Calculated properties

Zr2CN in Fmmm was studied in LDA, where its D(E) averaged from about 0.4 eV below to about 0.4 eV above E_F equals 0.236 states/eV per atom.
ZrTi3S8 in C222 (-1.5% biaxial strain in the (001) plane) was studied in PBE, where its D(E) averaged from about 0.4 eV below to about 0.4 eV above E_F equals 0.224 states/eV per atom, its ΔE vs. the undeformed cell equals 2.476 meV per atom and its average in-plane normal stress (+ tensile, − compressive) equals -1.117 GPa.
SnMoS4 in P21/m was studied in PBE+D3(BJ), where its D(E) averaged from about 0.4 eV below to about 0.4 eV above E_F equals 0.262 states/eV per atom.
Be3MnAu3Hg in R3 (under biaxial strain of +1.5% in the (0001) plane) was studied in PBEsol, where its D(E) averaged from about 0.4 eV below to about 0.4 eV above E_F equals 0.349 states/eV per atom, its largest local spin magnetic moment μ_spin equals 3.706 μB, its ΔE vs. the undeformed cell equals 3.532 meV per atom and its average in-plane normal stress (+ tensile, − compressive) equals 2.749 GPa.
Ni4In7Sb in R3m (constrained to the Au4In7Sb lattice) was studied in PBE, where its D(E) averaged from about 0.4 eV below to about 0.4 eV above E_F equals 0.616 states/eV per atom.
Within PBE+D3(BJ), W3ReSe8 in P-6m2 is found to have a D(E) averaged from about 0.4 eV below to about 0.4 eV above E_F of 0.246 states/eV per atom, a spin polarisation of the electronic states near the Fermi level of 14.92 %, a modulus of rigidity (Hill average) of 39.47 GPa, an isotropic Young's modulus in the Voigt–Reuss–Hill (VRH) scheme of 94.21 GPa, a single-crystal elastic constant C11 of 151.8 GPa and a single-crystal elastic constant C12 of 19.76 GPa.
Within PBEsol, Nb3HfO8 in Immm is found to have a D(E) averaged from about 0.4 eV below to about 0.4 eV above E_F of 0.305 states/eV per atom and an energy relative to the Cmmm ordering of -39.16 meV per atom.
Within AM05, Fe3O4 in Fd-3m (remark: not the ground state) is found to have a D(E) averaged from about 0.4 eV below to about 0.4 eV above E_F of 0.887 states/eV per atom, a spin polarisation of the electronic states near the Fermi level of -91.28 % and a largest local spin magnetic moment μ_spin of 3.351 μB. When it is measured, the ordered moment is 3.7 μB (powder, for Fe, 298 K, B (octahedral) site, room temperature uncertain).
HfTi3Si4 in Pm was studied in r2SCAN, where its D(E) averaged from about 0.4 eV below to about 0.4 eV above E_F equals 0.326 states/eV per atom.
Within LDA, WMoTe4 in Pm is found to have a D(E) averaged from about 0.4 eV below to about 0.4 eV above E_F of 0.336 states/eV per atom.
Pd2Ni5 in R-3m (AFM stacking of FM (11-20) layers) was studied in PBEsol (remark: doubtful: the average over energy may be far from the value at the Fermi level itself, and can even change the other way), where its D(E) averaged from about 0.4 eV below to about 0.4 eV above E_F equals 2.006 states/eV per atom.
Pb2SnNb3O9 in P-3m1 (uniaxial strain ∥ [11-20]: +2%) was studied in PBEsol, where its D(E) averaged from about 0.4 eV below to about 0.4 eV above E_F equals 0.349 states/eV per atom, its ΔE vs. the undeformed cell equals 1.060 meV per atom and its uniaxial stress (tension positive) equals 1.551 GPa.
Within PBE, FeZnTe2 in P-4m2 (remark: doubtful) is found to have a D(E) averaged from about 0.4 eV below to about 0.4 eV above E_F of 0.738 states/eV per atom.
CuIn4GaS8 in F-43m was studied in rev-vdW-DF2, where its D(E) averaged from about 0.4 eV below to about 0.4 eV above E_F equals 0.082 states/eV per atom.
Within r2SCAN, ZrOs2 in P63/mmc (at 1.5 GPa) is found to have a D(E) averaged from about 0.4 eV below to about 0.4 eV above E_F of 0.845 states/eV per atom.
Within PBE, WTi2SnS8 in C2/m is found to have a D(E) averaged from about 0.4 eV below to about 0.4 eV above E_F of 0.385 states/eV per atom, a modulus of rigidity (Hill average) of 25.90 GPa and an isotropic Young's modulus in the Voigt–Reuss–Hill (VRH) scheme of 63.00 GPa.
Within PBEsol, Ta4WMo3N8 in C2/m is found to have a D(E) averaged from about 0.4 eV below to about 0.4 eV above E_F of 0.392 states/eV per atom.
WSTe in Pm (-1% uniaxial strain along [010]) was studied in r2SCAN, where its D(E) averaged from about 0.4 eV below to about 0.4 eV above E_F equals 0.246 states/eV per atom.
Within LAK, SiNb2N3 in P-3m1 (under biaxial strain of -1.2% in the (0001) plane) is found to have a D(E) averaged from about 0.4 eV below to about 0.4 eV above E_F of 0.297 states/eV per atom.
Pt2GeSi in Pmc21 (uniaxial strain ∥ [010]: -1.5%) was studied in LAK, where its D(E) averaged from about 0.4 eV below to about 0.4 eV above E_F equals 0.220 states/eV per atom.
Ba3TaTi2O9 in P4/mmm was studied in WC (remark: doubtful), where its D(E) averaged from about 0.4 eV below to about 0.4 eV above E_F equals 0.196 states/eV per atom.
Ni in Fm-3m (no spin) was studied in PBEsol (remark: doubtful), where its D(E) averaged from about 0.4 eV below to about 0.4 eV above E_F equals 2.116 states/eV per atom.
Within PBE, NbSi2C3 in P3m1 (under biaxial strain of -3.6% in the (11-20) plane) is found to have a D(E) averaged from about 0.4 eV below to about 0.4 eV above E_F of 0.278 states/eV per atom, a ΔE vs. the undeformed cell of 42.74 meV per atom and an average in-plane normal stress (+ tensile, − compressive) of -16.42 GPa.
MoSn3S8 in Pm was studied in rev-vdW-DF2, where its D(E) averaged from about 0.4 eV below to about 0.4 eV above E_F equals 0.249 states/eV per atom.